Simulation summary

When GdIBr (space group P6_3mc, no. 186) is calculated with r²SCAN+rVV10, the average volume per atom is 33.1 Å³/atom.
When ZrSi2O6 (space group P-31m, no. 162) is calculated with r2SCAN, the average volume per atom is 9.4 Å³/atom.
When W3Sn2 (space group Pmma, no. 51) is calculated with r2SCAN, the average volume per atom is 23.3 Å³/atom.
When ScAlNb2Te6 (space group Imm2, no. 44) is calculated with r²SCAN+rVV10, the average volume per atom is 28.2 Å³/atom.
When BaAlSn3 (space group R-3m) is calculated with r2SCAN, the average volume per atom is 33.0 Å³/atom.
We ran r2SCAN on Mo3Fe3CH2 (space group Fd-3m) and found that its average volume per atom is 10.2 Å³/atom.
We ran r2SCAN on HfPd6Ga (space group P4/mmm, no. 123) and found that its average volume per atom is 15.3 Å³/atom.
When Cu2Ni2O5 (space group C2/m, no. 12) is calculated with r²SCAN+U, the average volume per atom is 9.7 Å³/atom.
When Cu2ZrO4 (space group Imma) is calculated with r2SCAN, the average volume per atom is 11.6 Å³/atom.
We ran r2SCAN on MgTiN2 (space group R-3m) and found that its average volume per atom is 9.8 Å³/atom.
When CoRh2O4 (space group Fd-3m) is calculated with r²SCAN+U, the average volume per atom is 11.1 Å³/atom.
We ran r2SCAN on ScMgNi5 (space group R-3m, no. 166) and found that its average volume per atom is 12.8 Å³/atom.